compound, symmetry, case, functional, remark, lowest optical phonon at the zone centre (negative if imaginary) [cm⁻¹]
AgPd2Sn, "P4/mmm, #123", -, HSE06, -, 68.27
C4H12Br4CuN2, "C2/c, #15", under 12 GPa, rVV10, -, 41.14
Ni2PdIn2, P3m1, -, MACE-MPA-0 (machine-learned potential), -, 64.85
F8IO2Sb, "P21/c, #14", under 6 GPa, rVV10, -, 63.62
Ag4MgTi, "Cmmm, #65", -, HSE06, -, 30.16
C4HfMoTi2, "C2/m, #12", -, PBEsol, -, 161.0
Mg2Pb5S5Se2, "Cm, #8", -, PET-OMat-S (machine-learned potential), -, 33.85
TaCu, P4/nmm, -, LDA, -, 90.84
CuPt2Zn, "Pmmm, #47", -, PBEsol, -, 83.62
BiRh4Zn3, "I4/mmm, #139", -, PET-MAD-S 1.6 (machine-learned potential), -, 96.04
Cd3Si2Y2, "C2/m, #12", -, PET-OMat-S (machine-learned potential), -, 65.60
BaSeCl, C2/m, -, SevenNet-l3i5 (machine-learned potential), -, 41.26
PuPt, R-3m, -, PBEsol, not the ground state, 54.59
AgAlRhTi, "I-4m2, #119", -, HSE12s, -, 102.3
CdSiH6, R-3, -, PET-MAD-S 1.6 (machine-learned potential), -, 197.6
ordered LuTe0.5S0.5, "R-3m, #166", -, PET-OMat-S (machine-learned potential), -, 99.41
ordered MgS0.25Se0.5Te0.25, "I-42m, #121", -, PET-OMat-S (machine-learned potential), -, 70.16
Mn2NiS4, "C2/m, #12", -, PET-OMat-S (machine-learned potential), not the ground state, 116.2
C18H14O2S2, "P-1, #2", under 1 GPa, r2SCAN+D3(BJ), -, 59.60
P2Pt2Sr, "I4/mmm, #139", -, PET-OMat-S (machine-learned potential), -, -63.53
GdNSc2Zn, "P4/mmm, #123", -, HSE06, -, 89.31
Ge2MnY, "Cmcm, #63", -, MACE-MPA-0 (machine-learned potential), not the ground state, -73.64
BiLi3Se4, "Cmmm, #65", -, PET-OMAD-S (machine-learned potential), -, 50.37
Ir2GaB, Cmcm, -, PET-OMat-S (machine-learned potential), -, 56.57
SnAg2SbBi2, Cm, -, HSE06, -, 27.50
Cr5Hf3, "Cmmm, #65", -, PET-OMat-S (machine-learned potential), -, 89.20
Ni8PdPt2, "C2/m, #12", -, SevenNet-0 (machine-learned potential), -, 82.37
CsH3Sr, "Pm-3m, #221", -1% [001] uniaxial strain, r2SCAN, -, 69.34
GeO8SrV2, "P-3, #147", -, PET-MAD-S 1.6+D3(BJ) (machine-learned potential), -, 35.67
ordered Sn0.5Ge1.5C3, "I-4m2, #119", -, GFN1-xTB (tight binding), -, 96.47
Hg3Mg3S4Te2, "P3m1, #156", -, MACE-MPA-0 (machine-learned potential), -, 17.01
Pb3Nb2SnO9, P-3m1, -, MACE-MPA-0 (machine-learned potential), -, -62.08